Computed values

crystal  system  theory  remark  result
AlB2-type ZrB2  r2SCAN structure  r²SCAN + SOC  -  ballistic conductance per area (across the (0001) plane) 0.305 ×10¹⁵ S/m²; ballistic conductance per area (across the (10-10) plane) 0.329 ×10¹⁵ S/m²; ballistic conductance per area (across the (11-20) plane) 0.330 ×10¹⁵ S/m²; ballistic conductance per area (across the (10-11) plane) 0.328 ×10¹⁵ S/m²
bare (001) face of TiSi2 in the C54 structure (Strukturbericht notation)  reaction Ru(tmm)(CO)3 → Ru(tmm)(CO)2* + CO* (Ru(tmm)(CO)3 = tricarbonyl(trimethylenemethane)ruthenium) at a full inhibitor layer of pyridine (bound by pyridine → C5H4N* + H*; 3.8 per nm²), less one molecule per cell,, 1.57 nm² cell  r²SCAN+rVV10  not checked against measurements; the slab has a lower form; the top may be a constrained point on the way into the layer  transition-state energy (relative to the separated reactants) 1.81 eV; shift of the transition-state energy by the inhibitor (inhibited less uninhibited surface, each at its best site) 4.20 eV
the reaction CH3CH* → CH3C* + H* on Mo(110)  -  rev-vdW-DF2  -  C-H distance in the transition state (breaking bond) 1.47 Å; magnitude of the transition state's imaginary frequency (rigid slab) 803 cm-1; net Bader charge on the adsorbate in the transition state -0.90 e; zero-point correction to the forward barrier -0.09 eV
*CH3CH2C(O)CHCHCHCH + *O → *CH3CHC(O)CHCHCHCH + *OH on Rh(111)  -  r²SCAN+rVV10//rev-vdW-DF2  the same calculation in rev-vdW-DF2 missed its lab check; the barrier may be too low, as DFT didn't follow the whole path; the slab's lower magnetic state isn't used  activation barrier from the separately adsorbed reactants 0.95 eV
pseudomorphic W on clean cubic TaN(100)  -  RPBE  the same calculation in r2SCAN+rVV10 missed its lab check on wetting; depends on the slab's thickness, as the crystal is unstable; a soft, vacancy-free slab, unlike the real crystal; the slab's layers can slide, which moves energies by 0.2 eV  energy per atom to add monolayer 1 from the unstrained bulk metal (negative if it wets) 1.80 eV; change in surface energy from the first monolayer, against the bulk metal 3.00 J/m²; binding energy per atom of the first monolayer against free atoms (positive if bound) 5.86 eV
intermediate of the gas-phase ligand exchange Ti(CH3CH(CH3)O)4 + AlH3 → TiH(CH3CH(CH3)O)3 + AlH2(CH3CH(CH3)O)  singlet, with both the old and the new bonds  ωB97X-D3(BJ)  -  entropy at 298 K and 1 bar relative to the separated reactants -164.4 J/(mol K); Ti-Al distance (additional bond between the two reactants) 2.91 Å; Ti-Al Mayer bond order (additional bond between the two reactants) 0.15; total Hirshfeld charge on the first reactant's atoms 0.18 e
GaN (wurtzite), Sc content 41.7% of cation sites  stress-free, one quasi-random Ga28Sc20N48 cell  DFT (PBEsol)  not checked against measurements  static permittivity perpendicular to c (at fixed strain) 11.49; static permittivity along c (at fixed strain) 14.56
reaction Ti(N(CH3)2)2* + H* → Ti(N(CH3)2)* + HN(CH3)2* on N/Ti-terminated TiN(100)  -  rev-vdW-DF2  this method missed its lab check; the saddle is only one stage's, and another may be higher; DFT didn't follow the whole path  activation barrier from the separately adsorbed reactants 1.66 eV